La6PS5 (C2/m) | PET-OMat-S (machine-learned potential) | volume: 25.8 Å³ per atom
SnPtS3Se (Cm) | SevenNet-0+D3(BJ) (machine-learned potential) | formation energy: -0.45 eV per atom
KBrF6 (R-3m) | HSE | volume: 16.2 Å³ per atom
Pt5Se8Te2 (P-1), Sb_Se center (site 1 of 4), 1 in 16 | HSE06+D3(BJ) | density of states within about 0.4 eV of the Fermi level: 0.148 states/eV per atom
Zr4ZnCdO (P-1) | SevenNet-0 (machine-learned potential) (remark: doubtful: it relaxed to a cell whose proportions differ from the given one's by over 8%) | volume: 19.0 Å³ per atom
C3NH5Br (P-1), ultrathin sheet, 2 layers | HSE06+D3 | electron affinity: 2.59 eV
V2CdBr6 (C2/m), ultrathin sheet, 2 layers | HSE06+D3 (remark: not the ground state) | largest spin moment on one atom: 2.689 μB
Y8InSn5 (I-4), neutral V_Sn center (site 2 of 2), 28-atom cell, from the pure elements | HSE (remark: doubtful: it includes the strain energy of another functional's geometry) | formation energy: 2.76 eV
La3NPSb (P21/m) | GGA-PBEsol | calculated gap between filled and empty levels: 0.000 eV
MoNbAs3 (C2/m), Ge substituting for As (next to 3 Mo and 1 Nb), 1 in 18 | HISS | density of states within about 0.4 eV of the Fermi level: 0.310 states/eV per atom
La2SbTe3 (P4/nmm), neutral Sb_Te center (site 2 of 3), 24-atom cell | GGA-PBEsol | density of states within about 0.4 eV of the Fermi level: 0.330 states/eV per atom
Cs2BiF6 (Fm-3m), (111) surface, 10.7 Å film | HSEsol | work function: 5.85 eV
CaPt7Bi2P2 (I4/mmm), Ni_Pt center (12-fold site), 1 in 14 | r²SCAN | substitution energy: 1.17 eV
Sc2GeTe (R-3m), neutral O interstitial, 28-atom cell | r2SCAN+rVV10 | density of states within about 0.4 eV of the Fermi level: 0.178 states/eV per atom
BaIrGa2 (R-3m), (11-20) surface, 4.3 Å film | HSE | density of states within about 0.2 eV of the Fermi level: 0.564 states/eV per atom
RuNi3Cu2 (P3m1), (11-20) surface, 7.6 Å film | r²SCAN | density of states within about 0.2 eV of the Fermi level: 0.832 states/eV per atom | spin polarisation near the Fermi level: -37.95 % | largest spin moment on one atom: 1.513 μB
Nb2Pt3S8Se2 (P-3m1) | optB88-vdW | density of states within about 0.4 eV of the Fermi level: 0.358 states/eV per atom
Au2InSn (R3m), (11-20) surface, 5.9 Å film | HISS | calculated band gap: 0.00 eV
Cd3ZnSeTe3 (Pmm2), Sb_Cd center (next to 1 Se and 3 Te), 1 in 12 | CAM-B3LYP (remark: doubtful) | calculated widest gap near the Fermi level: 3.183 eV
MgCd2S3, thin (10-10)-oriented layer, about 10 Å thick ({211} on the underlying cubic axes), with Mn for the outermost Cd | r²SCAN | electron affinity: 4.12 eV
Ca7Sn2GeN2 (Cmmm), neutral V_Ca center (site 3 of 4), 24-atom cell, from the pure elements | HSE (remark: doubtful: it includes the strain energy of another functional's geometry) | formation energy: 3.51 eV
Mg2Sc2Co (I4/mmm) | GGA-PBEsol | volume: 19.5 Å³ per atom
SrMg6La5, thin (001)-oriented layer, about 8 Å thick ({110} on the underlying cubic axes) | GGA-PBEsol | work function: 3.37 eV
ZrGe (Cmcm), (010) surface, 15.1 Å film | PET-MAD-S 1.6 (machine-learned potential) | surface energy: 1.29 J/m²